Computed values

a-Al2O3 functionalized with OH at 7.2 groups/nm², surface Al atom (bonded to 5 O, and to S of the adsorbate; 2.0 Å below the adsorbate-free surface's top heavy atom) beside intact adsorbed MeSH, coverage 0.90 per nm²; r2SCAN ΔSCF on r2SCAN+rVV10 geometries (remark: its lab check passed, but had no case like this; one small patch, and a learned potential made the glass; the surface is metastable, as it has a lower form); aluminum 2p3/2 core-electron binding energy shift (ΔCEBE) from the same level in the substrate: 0.62 eV; ΔBE_initial(Al 2p3/2) vs. substrate peak: 0.62 eV; final-state contribution to the Al 2p3/2 core-level shift relative to the substrate peak: 0.00 eV
bare RuAl(110) surface, Al atom (bonded to 2 C, and to 2 Ru of the surface) of intact adsorbed AlHMe2, coverage 1.00 per nm²; r2SCAN ΔSCF on r2SCAN+rVV10 geometries (remark: not checked against measurements; partly dissociated, with a bond stretched by over 18%; at best metastable, as a reacted form is lower); core-level Al 2p3/2 binding-energy shift (relative to Al bonded to H and 2 C in gaseous AlHMe2, after adding the adsorbate-free surface's work function): -3.25 eV; initial-state part of the Al 2p3/2 shift (relative to Al bonded to H and 2 C in gaseous AlHMe2, after adding the adsorbate-free surface's work function): -0.12 eV; final-state (screening) part of the Al 2p3/2 shift (relative to Al bonded to H and 2 C in gaseous AlHMe2, after adding the adsorbate-free surface's work function): -3.13 eV
bare Al(111), Al atom (bonded to 3 Cl, and to Al of the surface) of intact adsorbed AlCl3, coverage 0.91 per nm²; r2SCAN ΔSCF on r2SCAN+rVV10 geometries (remark: not checked against measurements); XPS chemical shift of Al 2p3/2 vs. Al bonded to 3 Cl in AlCl3(g) (adsorbate-free surface work function added): -4.55 eV; aluminum 2p3/2 chemical shift (initial-state part, relative to aluminum bonded to 3 Cl in AlCl3 vapour, after adding the work function of the surface without adsorbates): -1.37 eV; final-state (FS) term of the Al 2p3/2 CLS (ref. Al bound to 3 Cl in AlCl3 gas, adsorbate-free surface WF added): -3.18 eV
Si(100)-(2×1) with two H atoms per dimer, one at each end, Al atom (in C6H19AlN3; bonded to 3 N, and to Si of the surface) of reacted Al(NMe2)3 (turned into C6H19AlN3 (with H from the slab, on Si)), coverage 0.85 per nm²; PBEsol ΔSCF on r2SCAN+rVV10 geometries (remark: not checked against measurements; other products may be lower); core-level Al 2p3/2 binding-energy shift (relative to Al bonded to 3 N in gaseous Al(NMe2)3): -1.15 eV
bare AlN(10-10) surface, surface Al atom (bonded to 3 N, and to O of the adsorbate; 0.1 Å above the adsorbate-free surface's top heavy atom) beside reacted iPrOH (split into C3H7O (on Al) and H (on N)), coverage 1.08 per nm²; HSE06 ΔSCF on r2SCAN+rVV10 geometries (remark: its lab check passed, but had no case like this; other products may be lower); aluminum 2p3/2 core-electron binding energy shift (ΔCEBE) from the same level in the substrate: 0.37 eV
uncovered (111) face of rhodium, Al atom (bonded to O and 2 C, and to 2 Rh of the surface) of intact adsorbed AlMe2(OiPr), coverage 1.01 per nm²; PBEsol ΔSCF on r2SCAN+rVV10 geometries (remark: not checked against measurements; partly dissociated, with a bond stretched by over 18%; at best metastable, as a reacted form is lower); core-level Al 2p3/2 binding-energy shift (relative to Al bonded to O and 2 C in gaseous AlMe2(OiPr), after adding the adsorbate-free surface's work function): -1.37 eV
OH-terminated α-cristobalite SiO2(101) bearing 4.9 single Si–OH groups per square nanometer, Al atom (in C3H9Al; bonded to 3 C, and to O of the surface) of the adsorbed product of the step O-SiMe3* + Al2Me6 → O-Al2Me5* + SiMe4 (earlier: SiMe3(NMe2) binds at O-H and loses NMe2 as HNMe2), coverage 0.61 per nm²; r2SCAN ΔSCF on r2SCAN+rVV10 geometries (remark: not checked against measurements; the product may have lower forms); core-level Al 2p3/2 binding-energy shift (relative to Al bonded to 4 C in gaseous Al2Me6): -0.13 eV; initial-state part of the Al 2p3/2 shift (relative to Al bonded to 4 C in gaseous Al2Me6): 0.34 eV; final-state (screening) part of the Al 2p3/2 shift (relative to Al bonded to 4 C in gaseous Al2Me6): -0.47 eV
bare NiAl(110) surface, surface Al atom (bonded to 6 Ni and 2 Al, and to 2 F of the adsorbate; 0.3 Å above the adsorbate-free surface's top heavy atom) beside reacted F2 (split into 2 × F (on Al)), coverage 1.08 per nm²; PBEsol ΔSCF on r2SCAN+rVV10 geometries (remark: its lab check passed, but had no case like this; other products may be lower); aluminum 2p3/2 core-electron binding energy shift (ΔCEBE) from the same level in the substrate: 1.10 eV
bare NiSi(010), in the setting Pnma, whose b is the shortest axis, Al atom (in C2H6Al; bonded to H and 2 C, and to 2 Ni of the surface) of reacted AlMe3 (split into C2H6Al (on Ni and Si) and CH3 (on Si)), coverage 0.89 per nm²; r2SCAN ΔSCF on r2SCAN+rVV10 geometries (remark: not checked against measurements; the thin slab distorts; the surface is metastable, as it has a lower form; other products may be lower); core-level Al 2p3/2 binding-energy shift (relative to Al bonded to 3 C in gaseous AlMe3, after adding the adsorbate-free surface's work function): -2.28 eV; initial-state part of the Al 2p3/2 shift (relative to Al bonded to 3 C in gaseous AlMe3, after adding the adsorbate-free surface's work function): 0.70 eV; final-state (screening) part of the Al 2p3/2 shift (relative to Al bonded to 3 C in gaseous AlMe3, after adding the adsorbate-free surface's work function): -2.98 eV
Ru(0001) with one hcp-bound O atom per four top-layer Ru atoms (2×2 periodicity), Al atom (bonded to 3 Cl, and to O of the surface) of intact adsorbed AlCl3, coverage 0.99 per nm²; RPBE ΔSCF on r2SCAN+rVV10 geometries (remark: not checked against measurements); XPS chemical shift of Al 2p3/2 vs. Al bonded to 3 Cl in AlCl3(g) (adsorbate-free surface work function added): -3.03 eV
distorted form of the adsorbate-free c-TaN(100) surface, Al atom (bonded to 3 C, and to N of the surface) of intact adsorbed AlMe3, coverage 0.65 per nm²; r2SCAN ΔSCF on r2SCAN+rVV10 geometries (remark: not checked against measurements; the thin slab distorts; the surface is metastable, as it has a lower form; the slab is probably too thin, so it may be 0.4 eV off); core-level Al 2p3/2 binding-energy shift (relative to Al bonded to 3 C in gaseous AlMe3, after adding the adsorbate-free surface's work function): -2.16 eV; initial-state part of the Al 2p3/2 shift (relative to Al bonded to 3 C in gaseous AlMe3, after adding the adsorbate-free surface's work function): 0.34 eV; final-state (screening) part of the Al 2p3/2 shift (relative to Al bonded to 3 C in gaseous AlMe3, after adding the adsorbate-free surface's work function): -2.50 eV
uncovered (111) face of copper, Al atom (in Al2Cl5; bonded to 3 Cl, and to 3 Cu of the surface; one of 2 alike) of reacted Al2Cl6 (split into Al2Cl5 (on Cu) and Cl (on Cu)), coverage 1.14 per nm²; r2SCAN ΔSCF on r2SCAN+rVV10 geometries (remark: not checked against measurements; other products may be lower); XPS chemical shift of Al 2p3/2 vs. Al bonded to 4 Cl in Al2Cl6(g) (adsorbate-free surface work function added): -3.64 eV; aluminum 2p3/2 chemical shift (initial-state part, relative to aluminum bonded to 4 Cl in Al2Cl6 vapour, after adding the work function of the surface without adsorbates): -0.91 eV; final-state (FS) term of the Al 2p3/2 CLS (ref. Al bound to 4 Cl in Al2Cl6 gas, adsorbate-free surface WF added): -2.73 eV
uncovered (110) face of tungsten, Al atom (in AlCl; bonded to Cl, and to 4 W of the surface) of reacted AlCl3 (split into AlCl (on W) and 2 × Cl (on W)), coverage 0.88 per nm²; r2SCAN ΔSCF on r2SCAN+rVV10 geometries (remark: not checked against measurements; other products may be lower); XPS chemical shift of Al 2p3/2 vs. Al bonded to 3 Cl in AlCl3(g) (adsorbate-free surface work function added): -5.27 eV; aluminum 2p3/2 chemical shift (initial-state part, relative to aluminum bonded to 3 Cl in AlCl3 vapour, after adding the work function of the surface without adsorbates): -1.72 eV; final-state (FS) term of the Al 2p3/2 CLS (ref. Al bound to 3 Cl in AlCl3 gas, adsorbate-free surface WF added): -3.55 eV
gaseous tris(acetylacetonato)aluminium (Al(acac)3), Al atom (bonded to 6 O), isolated molecule; RPBE ΔSCF on r2SCAN+rVV10 geometries (remark: its lab check passed, but lacked some of these elements); Al 2p3/2 XPS peak shift in binding energy, referenced to Al with 3 bonded Cl neighbours in AlCl3 vapour: -3.31 eV
a-Si3N4 with 4.3 NH2 sites and 4.3 NH sites per nm² of surface, Al atom (bonded to 3 C, and to N of the surface) of intact adsorbed AlMe3, coverage 0.86 per nm²; r2SCAN ΔSCF on r2SCAN+rVV10 geometries (remark: not checked against measurements; one small patch, and a learned potential made the glass; the surface is metastable, as it has a lower form); Al 2p3/2 BE shift from Al bound to 3 C in gas-phase TMA: -3.06 eV; initial-state part of the Al 2p3/2 shift (relative to Al bonded to 3 C in gaseous AlMe3): -1.71 eV; final-state (screening) part of the Al 2p3/2 shift (relative to Al bonded to 3 C in gaseous AlMe3): -1.35 eV